DFT results

Calculations on Ag1 Ir1 O3 [#2] with r²SCAN yield an avg. Bader vol. (Ag) of 18.4 Å3, an avg. Bader vol. (Ir) of 11.8 Å3 and an avg. Bader vol. (O) of 11.9 Å3.
With r2SCAN+rVV10, we obtain for Al1 Bi1 Ga2 Se6 [#15] an avg. Bader vol. (Bi) of 25.7 Å3, an avg. Bader vol. (Ga) of 14.5 Å3, an avg. Bader vol. (Al) of 6.6 Å3 and an avg. Bader vol. (Se) of 36.9 Å3.
Calculations on Li2 Pa1 Pt2 [#166] with r²SCAN yield an avg. Bader vol. (Li) of 3.2 Å3, an avg. Bader vol. (Pa) of 20.2 Å3 and an avg. Bader vol. (Pt) of 29.7 Å3.
With r²SCAN, we obtain for Se8 Ti5 [#12] an avg. Bader vol. (Ti) of 10.1 Å3 and an avg. Bader vol. (Se) of 27.8 Å3.
With r²SCAN, we obtain for TiCrCo [Imma] an avg. Bader vol. (Ti) of 10.5 Å3, an avg. Bader vol. (Cr) of 13.2 Å3 and an avg. Bader vol. (Co) of 15.2 Å3.
Calculations on LiMg(NH3)2(BH4)3 [P63/m] with r²SCAN yield an avg. Bader vol. (Li) of 3.9 Å3, an avg. Bader vol. (Mg) of 5.2 Å3, an avg. Bader vol. (B) of 3.6 Å3, an avg. Bader vol. (N) of 17.6 Å3 and an avg. Bader vol. (H) of 8.3 Å3.
With r2SCAN+U, we obtain for BaSrBiFeO6 [F-43m] an avg. Bader vol. (Ba) of 21.3 Å3, an avg. Bader vol. (Sr) of 17.1 Å3, an avg. Bader vol. (Bi) of 11.9 Å3, an avg. Bader vol. (Fe) of 7.3 Å3 and an avg. Bader vol. (O) of 13.3 Å3.
With r2SCAN+U, we obtain for K2Cr3Cl2F6 [P21/c] an avg. Bader vol. (K) of 19.7 Å3, an avg. Bader vol. (Cr) of 11.5 Å3, an avg. Bader vol. (Cl) of 33.4 Å3 and an avg. Bader vol. (F) of 14.6 Å3.
Calculations on B4 Cr3 Mn3 [#38] with r²SCAN yield an avg. Bader vol. (Cr) of 8.9 Å3, an avg. Bader vol. (Mn) of 9.5 Å3 and an avg. Bader vol. (B) of 8.6 Å3.
With r2SCAN+rVV10, we obtain for stannite Cu2MnGeTe4 an avg. Bader vol. (Cu) of 16.8 Å3, an avg. Bader vol. (Mn) of 17.3 Å3, an avg. Bader vol. (Ge) of 21.0 Å3 and an avg. Bader vol. (Te) of 36.9 Å3.
Calculations on Pd8 Se1 Sn2 [#12] with r²SCAN yield an avg. Bader vol. (Pd) of 16.8 Å3, an avg. Bader vol. (Sn) of 15.8 Å3 and an avg. Bader vol. (Se) of 15.6 Å3.
With r2SCAN+rVV10, we obtain for Cl6 Cs1 Sr1 Y1 [#149] an avg. Bader vol. (Cs) of 40.0 Å3, an avg. Bader vol. (Sr) of 19.0 Å3, an avg. Bader vol. (Y) of 14.0 Å3 and an avg. Bader vol. (Cl) of 37.5 Å3.
With r²SCAN, we obtain for Ca2(SO3)2·H2O [#60] an avg. Bader vol. (Ca) of 11.9 Å3, an avg. Bader vol. (H) of 2.3 Å3, an avg. Bader vol. (S) of 12.6 Å3 and an avg. Bader vol. (O) of 16.4 Å3.
With r2SCAN+rVV10, we obtain for At3 Sr1 [#11] an avg. Bader vol. (Sr) of 20.8 Å3 and an avg. Bader vol. (At) of 50.6 Å3.
Calculations on BaSn2O3 [C2/m] with r2SCAN+rVV10 yield an avg. Bader vol. (Ba) of 24.9 Å3, an avg. Bader vol. (Sn) of 23.8 Å3 and an avg. Bader vol. (O) of 15.0 Å3.
With r²SCAN, we obtain for Al4 Au3 Ir1 La2 [#115] an avg. Bader vol. (La) of 21.7 Å3, an avg. Bader vol. (Ir) of 29.1 Å3, an avg. Bader vol. (Au) of 32.0 Å3 and an avg. Bader vol. (Al) of 8.5 Å3.
Calculations on As5 Cs2 Ga3 O18 [#15] with r²SCAN yield an avg. Bader vol. (Cs) of 37.0 Å3, an avg. Bader vol. (Ga) of 7.6 Å3, an avg. Bader vol. (As) of 7.8 Å3 and an avg. Bader vol. (O) of 16.2 Å3.
Calculations on ScPO4 (scandium(III) phosphate) [#186] with r²SCAN yield an avg. Bader vol. (Sc) of 10.3 Å3, an avg. Bader vol. (P) of 2.7 Å3 and an avg. Bader vol. (O) of 19.7 Å3.
Calculations on Sc6Pd5Ge [P2/m] with r²SCAN yield an avg. Bader vol. (Sc) of 11.0 Å3, an avg. Bader vol. (Pd) of 24.9 Å3 and an avg. Bader vol. (Ge) of 25.8 Å3.
With r²SCAN, we obtain for Al11 Ga1 Mg17 [#8] an avg. Bader vol. (Mg) of 8.3 Å3, an avg. Bader vol. (Ga) of 36.1 Å3 and an avg. Bader vol. (Al) of 35.7 Å3.
Calculations on cubic Laves phase YPt2 with r²SCAN yield an avg. Bader vol. (Y) of 14.7 Å3 and an avg. Bader vol. (Pt) of 20.6 Å3.
With r2SCAN+rVV10, we obtain for C13H10O4S2 [#11] an avg. Bader vol. (C) of 9.7 Å3, an avg. Bader vol. (H) of 6.4 Å3, an avg. Bader vol. (O) of 17.9 Å3 and an avg. Bader vol. (S) of 16.2 Å3.
Calculations on K1 Se4 Tl1 W1 [#11] with r2SCAN+rVV10 yield an avg. Bader vol. (K) of 21.2 Å3, an avg. Bader vol. (Tl) of 32.0 Å3, an avg. Bader vol. (W) of 17.0 Å3 and an avg. Bader vol. (Se) of 36.6 Å3.
Calculations on U2Am3O10 [C2/m] with r2SCAN+U yield an avg. Bader vol. (U) of 14.8 Å3, an avg. Bader vol. (Am) of 16.0 Å3 and an avg. Bader vol. (O) of 12.1 Å3.